Calculated properties

* a-Si3N4 with 4.3 NH2/nm² and 4.3 NH/nm², reaction [C8H17O3P]H* + Ru(EtCp)2 → [C8H17O3P]Ru(EtCp)* + EtCpH (Ru(EtCp)2 = bis(ethylcyclopentadienyl)ruthenium) at a full inhibitor layer of octylphosphonic acid (bound by OctPO3H2 + NH2* → PC8H18O3* + NH3; 4.3 per nm²), 1.16 nm² cell: ωB97M-V//r²SCAN+rVV10 (remark: not checked against measurements; from a constrained structure, not a true saddle; its edge-sharing tetrahedra may be unusually reactive; one patch of a glass that a learned potential made; the slab has a lower form) transition-state energy relative to the separated reactants 6.95 eV, activation barrier from the adsorbed state 7.68 eV
* OH-terminated amorphous HfO2 (6.7 OH nm⁻²), reaction O-[C4H12NSi]* + Hf(OiPr)4 → O-Hf(OiPr)3* + [C4H12NSi]OiPr (Hf(OiPr)4 = tetraisopropoxohafnium) at a full inhibitor layer of bis(dimethylamino)dimethylsilane (bound by SiMe2(NMe2)2 + H* → SiC4H12N* + C2H7N; 1.7 per nm²), 1.19 nm² cell: ωB97M-V//r²SCAN+rVV10 (remark: not checked against measurements; one patch of a glass that a learned potential made) transition-state energy relative to the separated reactants 0.67 eV, ΔE_rxn (separated reactants → adsorbed products) -1.30 eV, ΔE_rxn (separated reactants → separated products) -0.35 eV